## K2AgCuO4 [No. 38]
DFT (r2SCAN) results
ΔHf: -0.96 eV atom⁻¹

## Rb2Pt3Te4 [No. 166]
hybrid DFT (HSE06) results
theoretical band-gap energy: 1.57 eV

## Lu3AuO [Pm-3m]
DFT (r2SCAN) results
ΔHf: -1.57 eV atom⁻¹

## RhPdIn2 [P4/mmm]
DFT (r2SCAN) results
volume: 16.9 A^3/atom

## Si5O(PO4)6 [R-3]
DFT (r2SCAN) results
electronic dielectric permittivity εel (r2SCAN meta-GGA): 2.43

## potassium metagallate [No. 122]
DFT (r2SCAN) results
mass per unit volume: 3.89 g/cm^3
energy above the convex hull of competing phases: -127 meV per atom
crystal binding energy relative to isolated atoms: 4.39 eV atom⁻¹
measured: KGaO2 (Pbca): density 3.78 g/cm³

## aluminum orthoborate [No. 14], temperature: 300
PET-MAD, anharmonic (SCPH), on a structure that the potential relaxed and DFT didn't results
minimum static SCPH frequency in the supercell at 300 K with a machine-learning interatomic potential: 160 cm⁻¹
static frequency of the softest cell-doubling mode at 300 K (SCPH, machine-learned potential): 169 cm⁻¹
anharmonicity score σ^A with quantum zero-point fluctuations at 300 K from SCPH using an MLIP: 0.20
MLIP-based SCPH lattice vibrational free energy at 300 K: 103.0 meV per atom
dynamical stabilization temperature (SCPH, machine-learned potential): 0.0 K
MLIP-based SCPH anharmonicity σ at T = 300 K excluding zero-point fluctuations: 0.16

## tetragonal bismuth oxide iodide, gap: own, wavelength: 450, thickness: 500
r2SCAN+rVV10 results
theoretical absorption onset relative to the band gap: 0.53 eV
theoretical Kane parameter Ep for the transition across the lowest direct bandgap: 0.00 eV
polarization anisotropy of the absorption onset: 0.39 eV
absorption coefficient at 450 nm: 4.35 per μm
theoretical maximum solar cell efficiency for a film 500 nm thick: 11.2 %
RI at 450 nm: 3.44

## SrScCl5 [No. 2]
DFT (r2SCAN) results
mass per unit volume: 2.55 g/cm^3
energy above the convex hull of competing phases: 34 meV per atom
crystal binding energy relative to isolated atoms: 4.34 eV atom⁻¹

## CsPd2P2 [No. 12]
r2SCAN+rVV10 results
total magnetic moment per atom: 0.00 μB per atom

## TlAgCdSe2 [No. 10]
PBEsol, Reuss's bound at 300 K results
Reuss lower bound on the bulk modulus at T = 300 K from GGA-PBEsol: 35.3 GPa

## LaY2Ir7B2 [No. 166]
DFT (r2SCAN) results
mass per unit volume: 14.57 g/cm^3
crystal binding energy relative to isolated atoms: 6.96 eV atom⁻¹
N(EF): 0.751 per eV per atom

## RbHfOF3 [P-3m1]
hybrid DFT (HSE06) results
theoretical direct gap Eg^dir: 6.87 eV
mass per unit volume: 6.30 g/cm^3
energy above the convex hull of competing phases: 168 meV per atom

## Li2PdI6 [P-31m]
r2SCAN+rVV10 results
mass per unit volume: 5.03 g/cm^3
crystal binding energy relative to isolated atoms: 2.50 eV atom⁻¹

## MgTiSeCl3 [P3m1], double counting: following, kelvin: 600
PBEsol+DMFT at 600 K results
relative DMFT spectral weight of the magnetic ions at the poorer gap edge (taken as 0 for no gap or a gap set by a wide band): 0.0 %

## Ac3SbS3 [No. 161]
r2SCAN+rVV10 results
total magnetic moment per atom: 0.00 μB per atom